orthorhombic ordered Ba0.25Sr0.5Ca0.25S (space group Cmmm), -2% biaxial strain in the (001) plane by HSE06 => calculated lowest direct band-gap energy E_dir 3.160 eV, reciprocal of the direction-averaged inverse hole effective mass 0.537 m₀, E_strained − E_unstrained 7.450 meV/atom, average in-plane normal stress (+ tensile, − compressive) -2.202 GPa